formula & space group & method & remark & top zone-centre optical mode [1/cm] \\
\hline
La$_4$Pd$_3$PtBi$_4$ & P$\bar{4}$3m, no. 215 & HSE06 hybrid DFT & without LO-TO splitting & 144 \\